First-principles data

## monoclinic Cd6STe5 [Cm, #8]
PBE results
mean bond length between the Cd site and its 4 nearest neighbours: 2.820 angstrom

## monoclinic ordered Cd0.5Zn0.5O [Cm, #8]
PBE results
mean bond length between the Cd site and its 4 nearest neighbours: 2.216 angstrom

## Cd4S3Se [Pm]
r²SCAN results
mean bond length between the Cd site and its 4 nearest neighbours: 2.573 angstrom

## monoclinic cadmium metavanadate (CdV2O6) [C2/m, #12]
PBEsol results
mean bond length between the Cd site and its 4 nearest neighbours: 2.265 angstrom

## monoclinic ordered Cd0.25Zn0.75O [Cm, #8]
PBEsol results
mean bond length between the Cd site and its 4 nearest neighbours: 2.160 angstrom

## SnCdO2 [Cm]
PBE+D3(BJ) results
mean bond length between the Cd site and its 4 nearest neighbours: 2.313 angstrom